Calculated properties

[ωB97X-D3(BJ)] gaseous [(MgBr2)2]⁺, doublet, cation of: magnesium dibromide dimer: d(Mg–Mg) = 2.876 angstrom, shortest Mg–Br distance = 2.434 angstrom